DFT results

YScTaNbO8 (P2) by r²SCAN (remark: doubtful: it includes the strain energy of another functional's geometry) → excess enthalpy over a mechanical mixture of P2 YScTa2O8 and P2 YScNb2O8 0.341 meV per atom